Computed values

Formula	Case	Functional	Remark	lg(r_net / s⁻¹) per site, competing pathways excluded, T = 150 °C	lg(r_net / s⁻¹) per site, competing pathways excluded, T = 250 °C	lg(r_net / s⁻¹) per site, competing pathways excluded, T = 350 °C	lg(r_net / s⁻¹) per site, competing pathways excluded, T = 450 °C
amorphous HfO₂ with 6.7 OH/nm²	reaction Si(nPr)Cl3 → Si(nPr)Cl2* + Cl* (Si(nPr)Cl3 = trichloro(propyl)silane), A = 1.19 nm², P = 10 Pa	transition-state theory on ωB97M-V//r²SCAN+rVV10	r2SCAN+rVV10 missed its lab check on sticking probabilities; a lower path may exist; includes a rearrangement of the surface; one patch of a glass that a learned potential made; other bonds change too; the product can fall back, so it assumes a further step that takes 1 s; with estimated vibrations	2.6	1.6	-0.4	-2.4